Computed values

Sr2Ir3PtGa4 (space group P-4m2), neutral Pt-on-Ga antisite (site 1 of 3), 30-atom cell by r2SCAN meta-GGA → average DOS within approximately ±0.4 eV of the Fermi level 0.380 states/eV per atom
Ti₄N₂PSb (space group #187), neutral titanium on the antimony site, 32-atom cell by r2SCAN meta-GGA → average DOS within approximately ±0.4 eV of the Fermi level 0.538 states/eV per atom